DFT results

| formula | space group | case | functional | lattice thermal conductivity in its best direction at 300 K by the Boltzmann equation in r2SCAN [W/(m K)] | mean lattice thermal conductivity with one isotope of each element at 300 K by the Boltzmann equation in r2SCAN [W/(m K)] | share of the heat-carrying phonons' scattering that is by four-phonon collisions at 300 K by the Boltzmann equation in r2SCAN [%] | free path beyond which half of the heat is carried at 300 K by the Boltzmann equation in r2SCAN [nm] | lattice thermal conductivity along a at 300 K by the Boltzmann equation in r2SCAN [W/(m K)] | lattice thermal conductivity along b at 300 K by the Boltzmann equation in r2SCAN [W/(m K)] |
|---|---|---|---|---|---|---|---|---|---|
| CuAu-ordered InGaP2 | P-4m2 | temperature: 300 | r2SCAN | 62.58 | 61.43 | 25.0 | 493.6 | 62.58 | 62.58 |